Simulation summary

PtCo3Al4 (P4/mmm) by GGA-PBE -> V/N 12.4 Å3/atom
Pt10AuAlAs2 (Pmmm, No. 47) by PET-MAD-S 1.6 (machine-learned potential) -> V/N 16.0 Å3/atom